DFT results

We ran DFT-PBEsol on substitutional gold on the aluminum site in gamma′-Ni3Al in Pm-3m, cubic (1/8 substitution) and found that its density of states within about 0.4 eV of the Fermi level is 1.072 states/eV per atom, its spin polarisation near the Fermi level is -26.51 % and its largest spin moment on one atom is 0.284 μB.